{"compound": "clean hexagonal La₂O₃(0001)", "system": "C atom (in C3H9Si; bonded to 3 H and Si; one of 2 alike) of the adsorbed product of the step SiMe3(NMe2) → SiMe3* + NMe2*, adsorption density 0.83 nm⁻²", "method": "r2SCAN+rVV10", "remark": "the product may have lower forms", "min. C-H bond distance [angstrom]": 1.09, "maximum bond distance r_max(C–H) [angstrom]": 1.10, "C–Si bond length [angstrom]": 1.86, "height along the surface normal, measured from the adsorbate-free slab's topmost heavy atom [angstrom]": 3.1}
{"compound": "0.25 ML O(hcp)/Ru(0001)-(2×2)", "system": "surface Ru atom (bonded to 9 Ru, and to N of the adsorbate; 1.1 Å below the adsorbate-free surface's top heavy atom) beside intact adsorbed NF3, adsorption density 0.99 nm⁻²", "method": "r2SCAN+rVV10", "remark": "at best metastable, as a reacted form is lower", "shortest Ru-Ru bond distance [angstrom]": 2.61, "d_max(Ru–Ru) [angstrom]": 2.71, "d(Ru–N_ads) [angstrom]": 2.19}
{"compound": "α-quartz SiO₂", "system": "Li–Zr complex (Liᵢ–Zr_{Si}), charge +1, atom: Li with 4 O at 1.97 to 1.99 Å and 1 Si at 2.59 Å, part of the defect", "method": "HSE06 ΔSCF on r2SCAN geometries", "remark": "such values missed their lab check, which had only other elements", "Li 1s BE shift referenced to the Li_i defect with charge +1 [eV]": -0.29}
{"compound": "amorphous SiBCN with 8 at.% H (Si₂₈B₂₄N₅₄C₈H₁₀ model)", "system": "one N2 molecule, most favorable site in one cell, center to nearest glass atom 3.14 Å before insertion, shortest contact after insertion 2.78 Å for N–H", "method": "r2SCAN on r2SCAN+rVV10 geometries", "remark": "not checked against measurements; the glass is a bond-switching model; for the intact gas, which may also react with the glass", "E(host + dissolved gas) − E(host) − E(free gas) [eV]": -0.12}
{"compound": "amorphous HfO₂ with a surface OH density of 6.7 nm⁻²", "system": "Si atom (bonded to 4 Cl, and to 2 O of the surface) of intact adsorbed SiCl4, adsorption density 0.84 nm⁻²", "method": "r2SCAN on r2SCAN+rVV10 geometries", "remark": "one small patch, and a learned potential made the glass; at best metastable, as a reacted form is lower", "atoms-in-molecules (AIM) charge on Si in the ground state [e]": 2.98, "QTAIM charge of Si in the presence of the core hole, including the hole's charge [e]": 2.43, "adsorbate's uptake of Bader electrons in response to core ionisation (overstates the charge transfer)": 0.37}
{"compound": "gas-phase reaction InH2(nPr) → InH + C3H8", "method": "r2SCAN-D4//PBE0-D3(BJ)", "remark": "not checked against measurements", "ΔH_298K for the reaction [kJ mol⁻¹]": -19.4}
{"compound": "O vacancy holding one H in amorphous In-Ga oxide (In:Ga = 1:1)", "system": "average of 3 sites, each surrounded by 2 In + 1 Ga", "method": "HSE", "remark": "a learned potential made the glass; not checked against measurements; leaves out levels buried in the valence band; some of its traps are shallow in r2SCAN, and may ionise in a larger cell", "occupied defect-state KS energy minus CBM energy, charge -1 [eV]": -0.83}
{"compound": "clean TiN(100)", "system": "reaction SiMe3(OMe) → C4H11OSi* + H* (by C-H scission, on the surface's metal atoms; SiMe3(OMe) = methoxytrimethylsilane), in-plane cell area 1.16 nm², pressure of the gas 10 Pa", "method": "transition-state theory on rev-vdW-DF2//r2SCAN+rVV10", "remark": "this method missed its lab check on sticking probabilities; with estimated vibrations", "Arrhenius activation energy at 250 °C, relative to the adsorbed state [eV]": 1.39, "lg(k/s⁻¹) for the reaction starting from the adsorbed state, 250 °C": -0.9, "log10 of the reverse rate constant in s⁻¹ at 250 °C": 3.5, "log10 of the reaction probability at 250 °C": -12.4}
{"compound": "free pair of neutral scandium atoms", "system": "lowest-energy state found, with respect to the isolated atoms", "method": "scalar-relativistic LDA", "remark": "not checked against measurements", "interatomic potential energy U(r) at r = 1.8 Å [eV]": -0.830, "interatomic potential energy U(r) at r = 2 Å [eV]": -1.822, "interatomic potential energy U(r) at r = 2.2 Å [eV]": -2.018}
{"compound": "(001) silicon with ZrO₂ over an interlayer of SiO₂", "system": "O atom (bonded to 3 Zr at 1.95 to 2.26 Å; 0.1 Å into the amorphous SiO2 from the SiO2/ZrO2 interface nearest the channel's lower face) in a stack", "method": "HSE06 ΔSCF", "remark": "atoms' shifts narrowly missed their lab check; one small model of the interface", "O 1s photoelectron peak shift in binding energy, zeroed at the mean line within the amorphous SiO₂ film on the channel's upper side [eV]": -1.21}
{"compound": "cubic rock salt Al₀.₇₅Sc₀.₂₅N:O (O on 6.25% of anion sites) with compensating cation vacancies on 2.08% of cation sites", "system": "stress-free, Al₃₅Sc₁₂N₄₅O₃ SQS supercell, one configuration", "method": "r²SCAN", "remark": "not checked against measurements", "a-axis length [angstrom]": 4.172}
{"compound": "NiSi(102) surface", "space_group": "Pnma, #62", "system": "outer planes as cut: Si/Si/Ni/Si at depths of 0.0/0.1/0.3/0.4 Å, axes: 5.2 × 3.4 × 5.6 Å", "method": "RPBE//rev-vdW-DF2", "remark": "not checked against measurements", "surface energy (at mid-range chemical potentials) [J m-2]": 2.0}
{"compound": "gas-phase reaction P(OEt)3 + H2O → P(OH)(OEt)2 + EtOH", "method": "r2SCAN-D4//PBE0-D3(BJ)", "remark": "not checked against measurements; the barrier from the reactants' complex may be much higher", "enthalpy of activation at 298 K (one step, relative to separated reactants) [kJ mol⁻¹]": 138.1}
{"compound": "Al₀.₇₅Sc₀.₂₅N (wurtzite), Ga content 8.33% of cation sites", "system": "(0001) layer biaxially strained by -2%, one Al₃₂Sc₁₂Ga₄N₄₈ quasirandom cell, no configurational averaging", "method": "r2SCAN+rVV10", "mean atomic charge of Al from Bader analysis [e]": 2.50, "mean atomic charge of Ga from Bader analysis [e]": 1.64, "mean atomic charge of Sc from Bader analysis [e]": 1.87, "mean atomic charge of N from Bader analysis [e]": -2.27}
{"compound": "AlH(CH₃)₂Cl* → AlH(CH₃)Cl* + CH₃* on Al/Ir-terminated IrAl(110)", "method": "RPBE//rev-vdW-DF2", "remark": "a bond is so stretched that an adsorbate may be little more than its pieces; the barrier may be far too high, as the path may not begin at the reactant's lowest pose; no saddle, as the path falls straight to the products", "proposed-path barrier height above the adsorbed initial state [eV]": 0.24}
{"compound": "native copper oxide modeled as Cu₂O(100) with 5.6 bridging OH nm⁻²", "system": "H2O adsorbed on a full inhibitor layer of bis(dimethylamino)dimethylsilane (bound by SiMe2(NMe2)2 + H* → SiC4H12N* + C2H7N; 1.4 per nm²), surface cell area 1.43 nm²", "method": "r2SCAN+rVV10", "d_min(O_molecule–H_surface) [angstrom]": 1.93, "d_min(H_molecule–O_surface) [angstrom]": 2.04, "total Bader charge of the adsorbed molecule [e]": -0.02}